Simulation summary

| Compound | Case | Method | Remark | Most stable defect charge state with the Fermi energy at the valence-band maximum of ZnO [e] | Stable charge state at the CBM of ZnO [e] |
|---|---|---|---|---|---|
| O vacancy with 2 N in place of 2 O beside it near the interface of amorphous Al2O3 on ZnO(11-20) | 0.5 Å from interface 1 on the amorphous Al2O3 side | HSE | one site in one model; shallow levels aren't counted; a nearby site is lower; a lower state of another sort isn't counted | 2 | 0.00 |